DFT results

Task: estimate the PBEsol+D3(BJ) result for a (100) slab of Br3 Cl1 Ge1 Rb2 (space group Immm) (7.8 Å film) (remark: doubtful: it includes the strain energy of another functional's geometry).
Answer: surface energy per unit area 0.33 J/m2

Task: estimate the r2SCAN result for a (100) slab of Ag1 As1 Ga2 Se2 (space group I-4m2) (8.0 Å film).
Answer: surface energy per unit area 0.48 J/m2